Computed values

WC gives orthorhombic Sc$_{2}$AlN$_{3}$ (space group #44) a calculated energy gap of 2.3 eV. r²SCAN predicts that Al4NP2As (space group R3m) has a calculated energy gap of 0.3 eV.